| crystal | symmetry | system | method | volume [Å³/atom] |
|---|---|---|---|---|
| FrAgF5 | C2/m | under biaxial strain of +2% in the (010) plane | DFT-PBEsol | 19.3 |
| HfZrBi | I4/mmm | - | DFT (r2SCAN) | 23.6 |
| Pb4GeS3Se2 | I4mm | - | PET-MAD-S 1.6 (machine-learned potential) | 26.9 |
| Mg6Se4TeS | Cm | - | DFT-PBEsol | 26.6 |